Calculated properties

crystal & space group & case & theory & remark & result \\
\hline
cubic elemental silicon (Si) & Fd-3m & cleavage through a sheet of interstitial H in the (111) plane, H areal density 7.8 nm⁻², i.e. 1 per 2D primitive cell, uncharged cell, interlayer spacing 2.36 Å at the cut & r2SCAN+rVV10 on r2SCAN geometries & not checked against measurements; the guests' form in the crystal is probably only metastable & change in the rigid work of separation per H atom (from the pure crystal's) -2.17 eV; peak traction (in rigid separation, estimated at r2SCAN's peak opening) 7.73 GPa; relative change in the peak traction (from the pure crystal's, estimated at r2SCAN's peak opening) -66.0 % \\
Ru & P63/mmc & cleavage through a sheet of interstitial H in the (0001) plane, 15.79 H per nm² or 1 per primitive cell of the plane, neutral cell, cut between atomic planes 2.13 Å apart & PBEsol on rescaled r2SCAN geometries & not checked against measurements & change in the rigid work of separation per H atom (from the pure crystal's) -0.84 eV; peak traction (in rigid separation, estimated at r2SCAN's peak opening) 33.3 GPa; relative change in the peak traction (from the pure crystal's, estimated at r2SCAN's peak opening) -19.0 % \\
cubic molybdenum (Mo) & Im-3m & cleavage through a sheet of interstitial H in the (100) plane, H areal density 20.14 nm⁻², i.e. 2 per 2D primitive cell, uncharged cell, interlayer spacing 1.58 Å at the cut & r2SCAN+rVV10 on r2SCAN geometries & not checked against measurements; r2SCAN probably overstates the clean faces' magnetism & change in the rigid work of separation per H atom (from the pure crystal's) -1.11 eV; peak traction (in rigid separation, estimated at r2SCAN's peak opening) 31.2 GPa; relative change in the peak traction (from the pure crystal's, estimated at r2SCAN's peak opening) -30.0 % \\
Co & P63/mmc & cleavage through a sheet of interstitial H in the (0001) plane, 4.78 H per nm² or 1 per 4 primitive cells of the plane, neutral cell, cut between atomic planes 1.98 Å apart & r2SCAN+rVV10 on rescaled PBEsol geometries & not checked against measurements & change in the rigid work of separation per H atom (from the pure crystal's) -0.68 eV; peak traction (in rigid separation, estimated at PBEsol's peak opening) 34.5 GPa; relative change in the peak traction (from the pure crystal's, estimated at PBEsol's peak opening) -6.3 % \\